Computed values

| crystal | space group | theory | result |
|---|---|---|---|
| ZrZn2Ge | I4/mmm | r2SCAN meta-GGA | Zr 4d electron count per atom (filled states) 3.7; occupied Zr 4d band center relative to the Fermi level -1.90 eV; Zn 3d electron count per atom (filled states) 9.9; occupied Zn 3d band center relative to the Fermi level -7.43 eV; Ge 4s electron count per atom (filled states) 1.4; occupied Ge 4s band center relative to the Fermi level -8.41 eV |
| YSc2SnC | P4/mmm | r2SCAN meta-GGA | Y 4d electron count per atom (filled states) 2.2; Sc 3d electron count per atom (filled states) 1.8; occupied Sc 3d band center relative to the Fermi level -2.31 eV; Sn 5s electron count per atom (filled states) 1.4; occupied Sn 5s band center relative to the Fermi level -8.01 eV; Sn 5p electron count per atom (filled states) 3.3 |
| KGdTeSe | R3m | r2SCAN+rVV10 | K 3p electron count per atom (filled states) 6.0; band center ε_3p − E_VBM of occupied K states -13.65 eV; Gd 5d electron count per atom (filled states) 1.8; Gd 4f electron count per atom (filled states) 7.1; band center ε_4f − E_VBM of occupied Gd states -4.94 eV; Te 5s electron count per atom (filled states) 1.7 |
| CoMn3O8 | R-3m | r2SCAN+U | Co 3d electron count per atom (filled states) 6.9; band center ε_3d − E_VBM of occupied Co states -3.25 eV; Mn 3d electron count per atom (filled states) 4.8; band center ε_3d − E_VBM of occupied Mn states -3.64 eV; O 2p electron count per atom (filled states) 4.8; band center ε_2p − E_VBM of occupied O states -2.67 eV |